First-principles data

When Rh at the Ga position (Rh_Ga) in CuAu-I ordered In0.5Ga0.5As (spin-polarized, total moment 1 μB at charge state +1 and 2 μB at charge state 0) is calculated with HSE (remark: the spin is unsure; from an extrapolated curve; such barriers missed their lab check, and real ones can be far lower), the classical thermal barrier for hole capture from the 1D configuration-coordinate model, starting charge state 0 is 0.02 eV.
When Ti on Hf's site next to interstitial Li in monoclinic HfO2 (space group P21/c) (net spin 1 μB at charge +2 and 0 μB at charge +1) is calculated with r²SCAN (remark: the same atoms are lower as another defect; one charge would lose its carrier to a band; the host also self-traps holes; from an extrapolated curve; such barriers missed their lab check, and real ones can be far lower), the classical thermal barrier for hole capture from the 1D configuration-coordinate model, starting charge state +1 is 0.40 eV and the nonradiative hole capture barrier in the Marcus approximation, charge state +1 before capture is 0.41 eV.
When interstitial O next to interstitial O in InGaZnO4 (space group P2/m) (with its cations ordered, net spin 0 μB at charge 0 and 1 μB at charge -1, in a metastable form at charge 0) is calculated with HSE (remark: a lower electronic state was found; it has rearranged away from the named sites; one charge is never the lowest (negative U); the pair isn't bound at some charges; one vibration describes it poorly; such barriers missed their lab check, and real ones can be far lower), the classical thermal barrier for hole capture from the 1D configuration-coordinate model, starting charge state -1 is 0.10 eV.
We ran r²SCAN on Cu at the Y position (Cu_Y) in cubic Y2O3 (space group #206) (Y site with O coordination number 6 and average bond distance 2.28 Å, supercell moment 1 μB for charge -1, 0 μB for charge -2) (remark: it has rearranged away from the named sites; the host also self-traps holes; from an extrapolated curve; such barriers missed their lab check, and real ones can be far lower) and found that its classical thermal barrier for hole capture from the 1D configuration-coordinate model, starting charge state -2 is 0.50 eV.
We ran HISS on the Se–vacancy complex (Se_As–v_As) in GaAs (spin-polarized, total moment 0 μB at charge state 0 and 1 μB at charge state -1) (remark: one charge is never the lowest (negative U); the same atoms are lower as another defect; it has rearranged away from the named sites; one vibration describes it poorly; such barriers missed their lab check, and real ones can be far lower) and found that its classical e⁻ capture barrier (CCD curve crossing, q_initial = 0) is 0.06 eV and its Marcus barrier height for electron trapping at the defect with charge 0 is 0.00 eV.
We ran DD-r2SCAN on Ag on Ge's site in rutile GeO2 (space group P42/mnm) (net spin 2 μB at charge -1 and 1 μB at charge -2) (remark: from an extrapolated curve; such barriers missed their lab check, and real ones can be far lower) and found that its classical e⁻ capture barrier (CCD curve crossing, q_initial = -1) is 0.07 eV.
When In at the Al position (In_Al) in alpha-Al2O3 (spin-polarized, total moment 1 μB at charge state -1 and 0 μB at charge state -2) is calculated with HISS (remark: one charge is never the lowest (negative U); such barriers missed their lab check, and real ones can be far lower), the classical e⁻ capture barrier (CCD curve crossing, q_initial = -1) is 0.01 eV and the Marcus barrier height for electron trapping at the defect with charge -1 is 0.02 eV.
When the Bi–Si complex (Bi_Si–Si_i) in Si (spin-polarized, total moment 1 μB at charge state 0 and 0 μB at charge state -1) is calculated with r²SCAN (remark: it has rearranged away from the named sites; such barriers missed their lab check, and real ones can be far lower), the classical e⁻ capture barrier (CCD curve crossing, q_initial = 0) is 0.08 eV and the Marcus barrier height for electron trapping at the defect with charge 0 is 0.06 eV.